Computed values

Formula	Space group	Case	Theory	Remark	Result
(10-10) LiInSe2 surface	R-3m	5.6 Å thick layer	PBEsol	-	mean nearest-neighbor separation 2.576 Å; film thickness (nucleus to nucleus) 5.566 Å; closest atom–atom distance 2.418 Å
WSnS2Se2	Cm	-	r²SCAN-L	doubtful: it includes the strain energy of another functional's geometry	formation energy per atom -0.30 eV atom⁻¹
IrGa2O6	Pnnm	(100) surface, 9.0 Å film	N12	-	work function 6.86 eV
Nb5Se2	I4/mmm	-	rVV10	-	bulk modulus B0 80 GPa
Hf4Se7Te	P3m1	As substituting for Se (site 6 of 7), 1 in 21	MACE-MPA-0 (machine-learned potential)	doubtful: it includes the strain energy of another functional's geometry	ΔE_sub 1.97 eV
CaPd6As4	P-6m2	neutral arsenic-site vacancy (6-fold site), supercell size: 33 atoms, reference: pure elements	HSE06	doubtful: it includes the strain energy of another functional's geometry	formation energy 1.28 eV
AuIn2Sn2Sb	R-3m	-	HSE06	doubtful: it includes the strain energy of another functional's geometry	formation energy per atom 0.01 eV atom⁻¹
(100) SrPdCuGe2 surface	I-4m2	8.6 Å thick layer	HSE12	doubtful: it includes the strain energy of another functional's geometry	surface formation energy 1.02 J/m2
VO2(R)	-	iridium-for-vanadium substitution, sublattice concentration 1/8	r2SCAN	-	DOS near EF (about ±0.4 eV) 0.338 states/eV per atom; spin polarization around the Fermi energy 96.67 %; M_tot per cell 6 μB; largest on-site spin moment 1.028 μB
KP	P212121	tellurium-for-phosphorus substitution (6-fold site), sublattice concentration 1/16	HSE06	-	computed largest energy gap near the Fermi level 1.059 eV; computed ε(lowest unoccupied) − ε(highest occupied) 1.059 eV; M_tot per cell 1 μB; largest on-site spin moment 0.247 μB
Sr3Zr2RuO9	P4/mmm	Y substituting for Sr (site 1 of 2), 1 in 6	PBEsol+DMFT	-	largest lasting magnetic moment of any d shell in the paramagnetic regime 0.883 μB; largest instantaneous d-shell magnetic moment 1.602 μB
(010) K2HgTe2 surface	C2/m	3.5 Å thick layer	r2SCAN	-	ionisation energy 4.66 eV
Nb3Mo	Fm-3m	-	AM05	-	DOS near EF (about ±0.4 eV) 1.115 states/eV per atom
TiBr2I	Amm2	neutral oxygen at an interstitial site, 32-atom supercell	HSE06+D3(BJ)	-	computed ε(lowest unoccupied) − ε(highest occupied) 1.189 eV
Zr4NiZn3	P4/mmm	(110) surface, 6.9 Å film	HSE06	doubtful: it includes the strain energy of another functional's geometry	surface formation energy 1.73 J/m2
BaSrZn6In	P3m1	-	LDA	-	computed band gap Eg 0.00 eV